Within PET-MAD-S 1.6 (machine-learned potential), Sr2PdGa3 (Fmmm) (remark: without LO-TO splitting) is found to have a highest zone-center phonon of 199 cm-1.
Within MACE-MPA-0 (machine-learned potential), the silver aluminum selenide AgAl₂Se₄ (P-42m, tetragonal) is found to have a lowest optical phonon at the zone centre (negative if imaginary) of 25.03 cm⁻¹.
Within GGA-PBEsol, the lanthanum tantalum platinum silicide La₂TaPt₄Si₃ (P-4m2, tetragonal) (at the lattice parameters of Ca₂TaPt₄Si₃) is found to have a bulk modulus of 191 GPa.
C₁₄H₈S₂ (P2₁/c, monoclinic) was studied in SCC-DFTB+LJ (tight binding) (remark: doubtful), where its hole mass (harmonic mean over directions) equals 5.979 m_e.
In3Ga2P2As3 (Cm) was studied in GGA-PBEsol (remark: doubtful: the gap is so narrow that the bands may be inverted), where its electron effective mass equals 0.02 m_e.
ordered In₀.₂₅Ga₀.₇₅P (P3m1, trigonal) (biaxially strained by -1% in the (10-10) plane) was studied in rev-vdW-DF2, where its electron effective mass equals 0.16 m_e.
ScGeSe₃ (Cmc2₁, orthorhombic) was studied in rev-vdW-DF2, where its volume equals 24 Å³/atom.
Within PBEsol+DMFT, AlNiO3 (R3c) (on the lattice of TiNiO3) is found to have a calculated band gap of 0.0 eV.